cubic Ba8O7 (Fm-3m) by r²SCAN+rVV10 => shear modulus 33 GPa, Young's modulus 86 GPa